First-principles data

Calculations on an O atom (bonded to N) of intact adsorbed N2O on amorphous HfO<sub>2</sub> with 6.7 OH groups/nm² (coverage 0.84 per nm²) with r2SCAN on r2SCAN+rVV10 geometries (remark: one small patch, and a learned potential made the glass; less sure, as electrons probably drifted into a level that the hole pulls down) yield a Bader charge on O in the core-hole state, including the charge of the hole of -0.24 e and an increase in the adsorbate's Bader electron population with the core hole (an overestimate of the charge transfer) of 0.26. Calculations on the C<sub>Si</sub>-As<sub>Si</sub> complex in alpha-quartz silicon dioxide in P3<sub>2</sub>21 (charge +1) with r²SCAN yield a net Bader charge of one oxygen atom located 3.3 Å from the centre of the defect of -1.38 e, a net Bader charge of one silicon atom located 3.5 Å from the centre of the defect of 3.24 e, a net Bader charge of one silicon atom located 3.6 Å from the centre of the defect of 3.23 e, a net Bader charge of one silicon atom located 3.9 Å from the centre of the defect of 3.23 e, a net Bader charge of one silicon atom located 4.0 Å from the centre of the defect of 3.23 e and a net Bader charge of one oxygen atom located 4.8 Å from the centre of the defect of -1.62 e.